DFT results

Crystal  Space group  Case  Theory  Result  measured
orthorhombic La2TiO5  -  -  r²SCAN  density 5.44 g/cm³; cohesive energy 7.02 eV/atom  density = 5500 kg/m³
Ag2ReCl6  P-31m  -  r²SCAN  density 4.93 g/cm³; energy above competing phases 31 meV/atom; cohesive energy 3.10 eV/atom  -
ordered Cd0.25Zn0.75O  I-42m  -  r²SCAN  density 6.05 g/cm³; energy above competing phases 42 meV/atom; cohesive energy 3.61 eV/atom  -
PtGa2SiS6  Pmn2_1  -  r2SCAN+rVV10  density 4.21 g/cm³; energy above competing phases 51 meV/atom; cohesive energy 4.23 eV/atom  -
ordered In0.5Ga1.5S3  P1  -  r2SCAN+rVV10  density 3.81 g/cm³; energy above competing phases 19 meV/atom; cohesive energy 3.81 eV/atom  -
Li2AcV2O6  I4/mmm  -  r²SCAN  density 5.49 g/cm³; energy above competing phases 221 meV/atom; cohesive energy 5.68 eV/atom; states at Fermi level 0.10 per eV per atom  -
Co3Se4  P-31m  -  r²SCAN  density 6.94 g/cm³; energy above competing phases 42 meV/atom; cohesive energy 3.77 eV/atom; states at Fermi level 0.23 per eV per atom  Co3Se4 (bornhardtite, Fd-3m): density = 6.166 g/cm³ (calculated from X-ray cell)
Mn3ScO6  P1  -  r²SCAN  density 4.85 g/cm³; energy above competing phases 113 meV/atom; cohesive energy 5.48 eV/atom  -
Sc2Nb3Mn9Al  Imma  -  GGA-PBEsol  density 7.47 g/cm³; energy above competing phases 11 meV/atom; states at Fermi level 1.14 per eV per atom  -
Ge3SiTe5  P-3  -  r2SCAN+rVV10  density 5.69 g/cm³; energy above competing phases -2 meV/atom; cohesive energy 3.36 eV/atom; states at Fermi level 0.16 per eV per atom  -
Nb2Fe  I4/mmm  -  r²SCAN  density 8.35 g/cm³; energy above competing phases 88 meV/atom; cohesive energy 5.78 eV/atom; states at Fermi level 0.58 per eV per atom  -
Nb8C  P-3m1  -  r²SCAN  density 8.20 g/cm³; energy above competing phases 214 meV/atom; cohesive energy 6.55 eV/atom; states at Fermi level 1.01 per eV per atom  -
V2Mn3Ge  Cmmm  -  r²SCAN  density 6.77 g/cm³; energy above competing phases 21 meV/atom; cohesive energy 4.08 eV/atom; states at Fermi level 0.26 per eV per atom  -
AuSn2SiAs3  Cm  -  r2SCAN+rVV10  density 6.56 g/cm³; energy above competing phases 105 meV/atom; cohesive energy 3.55 eV/atom; states at Fermi level 0.24 per eV per atom  -
Zr3O  C2/m  -  r²SCAN  density 6.67 g/cm³; cohesive energy 6.46 eV/atom; states at Fermi level 0.412 per eV per atom  -
Y3RuSb6  P2_1/c  -  r2SCAN+rVV10  density 6.78 g/cm³; energy above competing phases 79 meV/atom; cohesive energy 4.50 eV/atom; states at Fermi level 0.17 per eV per atom  -
MgBe6C2N2  R-3m  without spin polarization  r²SCAN  density 2.76 g/cm³; cohesive energy 5.18 eV/atom  -
Ge3Se7  Cc  -  r2SCAN+rVV10  density 4.50 g/cm³; energy above competing phases 12 meV/atom; cohesive energy 3.37 eV/atom  Ge3Se7 (amorphous, glass): density = 4.277 g/cm³ (ultrasonic)
InTiO3  P-1  -  r2SCAN+U  density 5.92 g/cm³  -
Ni2Pd6H  Fm-3m  -  r²SCAN  density 10.82 g/cm³; energy above competing phases 53 meV/atom; cohesive energy 4.02 eV/atom; states at Fermi level 0.82 per eV per atom  -
WRh3As5  C2/m  -  r2SCAN+rVV10  density 9.62 g/cm³; energy above competing phases 98 meV/atom; cohesive energy 4.98 eV/atom; states at Fermi level 0.25 per eV per atom  -
YNiHgZn3  R3m  -  r²SCAN  density 9.16 g/cm³; energy above competing phases 137 meV/atom; cohesive energy 2.53 eV/atom; states at Fermi level 0.71 per eV per atom  -
Mn2NF3  F-43m  -  r2SCAN+U+rVV10  density 3.40 g/cm³; energy above competing phases 576 meV/atom; states at Fermi level 0.14 per eV per atom  -
NaFe4In2SbO12  P2_1/c  -  r2SCAN+U  density 5.60 g/cm³; energy above competing phases 38 meV/atom  -
LiIn2Si2N5  P21  -  r²SCAN  density 5.19 g/cm³; cohesive energy 4.78 eV/atom  -
In23C40F37  P1  -  r2SCAN+rVV10  density 4.38 g/cm³; energy above competing phases 28 meV/atom; cohesive energy 5.39 eV/atom; states at Fermi level 0.00 per eV per atom  -
K2O  Pnma  -  r²SCAN  density 2.64 g/cm³; energy above competing phases 28 meV/atom; cohesive energy 2.65 eV/atom  K2O (CaF2 type, Fm-3m): density = 2.32 g/cm³; K2O (Fm-3m): cohesive energy = 2.72 eV per atom (heats of formation)
Fe2SeS2  P-1  -  r2SCAN+rVV10  density 5.07 g/cm³; energy above competing phases 52 meV/atom; cohesive energy 4.19 eV/atom; states at Fermi level 0.12 per eV per atom  -
FePd6AlB  P4/n  -  r²SCAN  density 9.66 g/cm³; energy above competing phases 51 meV/atom; cohesive energy 4.72 eV/atom; states at Fermi level 0.35 per eV per atom  -
beta-quartz SiO2  -  -  r²SCAN  density 2.44 g/cm³; energy above competing phases 10 meV/atom; cohesive energy 6.46 eV/atom  density = 2533 kg/m³ (β-quartz, high-temperature phase), cohesive energy = 1859 kJ/mol, or 6.422 eV per atom (β-quartz, 873 K, enthalpy of atomisation from thermochemical data)
SbAs  R-3m  -  r2SCAN+D4  density 6.22 g/cm³; energy above competing phases 13 meV/atom; states at Fermi level 0.07 per eV per atom  SbAs (allemontite, R-3m): density = 6 g/cm³
TiSiOF6  P2_1  -  r2SCAN+rVV10  density 3.06 g/cm³; energy above competing phases 5 meV/atom; cohesive energy 5.48 eV/atom  -